Calculated properties

Crystal; Symmetry; Case; Theory; Remark; Result
Co3Cu2; R-3m; (10-11) surface, 4.3 Å film; r²SCAN+rVV10; -; vacuum work function 4.52 eV
monoclinic NbW2S3Te2Se; Cm; -; HSE06+D3(BJ); -; calculated Eg 0.00 eV
orthorhombic ScMnSi; Pnma; -; HSE06; -; atomic volume 17.5 A^3/atom
fcc Ni; -; substitutional antimony atom, 1-in-27 replacement; PBEsol; doubtful; energy of substitution -0.31 eV
rhombohedral Sc2Hf2Ir3; R-3m; silver substituting for iridium (11-fold site), 1-in-21 replacement; r2SCAN; -; DOS within ~0.4 eV of EF 0.348 states/eV per atom
triclinic Pd3As; P1; neutral hydrogen at an interstitial site, 32-atom cell, Pd-rich growth conditions; PET-OMat-S (machine-learned potential); -; defect formation enthalpy ΔHf 0.13 eV
rhombohedral HfPd4Al3; R-3m; -; PET-OMAD-S (machine-learned potential); -; "isotropic shear modulus μ (Hill approximation) 44.62 GPa; modulus of elasticity (Hill average) 122.2 GPa; elastic stiffness c11 231.4 GPa; elastic stiffness c12 116.1 GPa; elastic stiffness c13 127.5 GPa; elastic stiffness c33 199.0 GPa"
ZnGaNO; Pmc21; -; SevenNet-l3i5 (machine-learned potential); -; heat of formation -0.95 eV per atom